SiH2(NHtBu)2 adsorbed on bare anatase TiO2(101), molecular adsorption, coverage 0.52 nm⁻²; r2SCAN+rVV10 (remark: at best metastable, as a reacted form is lower in r2SCAN+rVV10); surface deformation energy 0.53 eV; E_def(adsorbate) 1.06 eV; interaction energy of the deformed adsorbate and surface -3.10 eV; nonlocal dispersion contribution to the adsorption energy -0.77 eV
Si, substitutional Cl dopant, minimum-energy configuration at every charge state; r2SCAN; relaxation volume ΔV_rel of the 0 charge state 11.9 Å3; biaxial strain coefficient of the defect formation energy ((001) plane, tensile positive), lowest value over all orientations, charge state 0 -93 meV/%; biaxial strain coefficient of the defect formation energy ((001) plane, tensile positive), highest value over all orientations, charge state 0 -87 meV/%; minimum ∂E_form/∂ε over orientations, uniaxial tension along [110] with lateral relaxation, charge state 0 -60 meV/%; strain derivative of the defect formation energy for uniaxial stress along [110] (tensile strain positive), charge state 0, maximum over defect orientations -27 meV/%
Au-Al compound AuAl (P21/m), anti-site disordering, S_LRO = 0.00, versus 1 for the ordered crystal and 0 for random site occupancy, static ions, orientational average; PBEsol + Kubo-Greenwood (remark: not checked against measurements; the perfect host distorts too; the lattice partly rebuilt itself on relaxing; a cell changed shape, which a film might not allow; not fully relaxed); electrical resistivity in the T → 0 limit 88.1 micro-ohm cm
hydroxylated (-111)-oriented monoclinic HfO2 surface with 2.3 × 10¹⁴ terminal and 2.3 × 10¹⁴ bridging OH per cm², band of the skeletal bend at C bonded to two C and N (mixed with the skeletal bend at CH bonded to two C; the 2nd highest in wavenumber of 4 such; one mode per cell) at the reacting site after the step OH* + aniline → NHPh* + H2O, cell covering 1.3 square nanometres; rev-vdW-DF2 (remark: not checked against measurements; the product may have lower forms); IR band intensity per simulation cell (electric field along the surface normal) 6.6 km/mol
Pt(CO)3⁻ + NH3⁺ ion-pair channel of gas-phase Pt(CO)3(NH3) under electron impact; PBE0-D3(BJ)//ωB97X-D3(BJ) (remark: not checked against measurements); thermochemical threshold at 0 K 8.84 eV
aqueous half-reaction [MnF3(H2O)3] + e⁻ ⇌ [MnF3(H2O)3]⁻; ωB97M-V/C-PCM//B3LYP-D4 with no outer waters and a literature proton hydration energy (remark: the same calculation in ωB97M-V/SMD missed its lab check); E⁰ vs. standard hydrogen electrode 0.36 V
OH-terminated amorphous Ta2O5 (4.7 OH nm⁻²), tetrakis(tert-butoxo)hafnium adsorbed, 10 Pa gas pressure, 1.27 nm² cell; transition-state theory on optB88-vdW//r2SCAN+rVV10 (remark: not checked against measurements; crowded by its periodic images; one patch of a glass that a learned potential made; the slab has a lower form); lg θeq for molecular adsorption at 250 °C, with no reactions considered 0.0
amorphous In-Ga-Zn oxide (In:Ga:Zn = 1:3:6), O atom (bonded to 2 Ga and 1 Zn; 2.82 Å from the defect) at an O vacancy holding one H (charge -1; as H on metal; the missing O was bonded to 1 Ga and 3 Zn; nearest metals Ga at 1.7 Å, Zn at 2.0 Å, Zn at 2.7 Å, Zn at 3.1 Å and Zn at 3.2 Å); r2SCAN (remark: such values missed their lab check; a learned potential made the glass; it may ionize in a larger cell; metals trap two of the electrons, and in HSE06 such forms are almost never as stable as charge +1); ¹⁷O C_Q 5.77 MHz; asymmetry parameter η of the electric field gradient tensor 0.47
bare Mo(110) surface, reaction [C4H9S]* + MoO2(acac)2 → acac* + [C4H9S]MoO2(acac) (MoO2(acac)2 = bis(acetylacetonato)dioxomolybdenum) at a full inhibitor layer of butanethiol (bound by BuSH → C4H9S* + ½ H2; 5.9 per nm²), less one molecule per cell,, 10 Pa gas pressure, 1.54 nm² cell; transition-state theory on rev-vdW-DF2//r2SCAN+rVV10 (remark: not checked against measurements; from a constrained structure, not a true saddle; with estimated vibrations); common logarithm of the forward reaction rate coefficient (per second, from the adsorbed state) at 250 °C -15.6
polar orthorhombic (Pca21) HfO2 with Mg on 3.12% of the cation sites and compensating vacancies on 1.56% of the O sites, film orientation (111), biaxial strain +1%, alloy model: one Hf31MgO63 SQS, domain state: single, tensor axes: 1 = long axis, 3 = P direction from the fluorite reference; PBEsol (remark: not checked against measurements); piezoelectric stress constant e33 -1.16 C/m2; piezoelectric stress constant e31 -1.74 C/m2; piezoelectric stress constant e32 -1.41 C/m2; piezoelectric stress constant e15 -0.29 C/m2; piezoelectric stress constant e24 0.64 C/m2
anatase TiO2 with 2 Al for Ti and 1 O vacancy in 24 formula units, lowest arrangement found, stress-free; LDA (remark: the same calculation in r2SCAN+rVV10 missed its lab check; these methods wrongly put other TiO2 phases below rutile); E_rel (rutile reference) -26.4 meV per formula unit
4-atom ruthenium nucleus on the surface of monolayer MoS2, lowest-energy structure found, unreacted with the surface; HSE06+D3(BJ)//r2SCAN+rVV10 (remark: the same calculation in r2SCAN+rVV10 missed its lab check; rests on an intact structure that is metastable against reacting with the surface); binding energy relative to separate adsorbed clusters of 2 and 2 atoms (positive if bound) 1.92 eV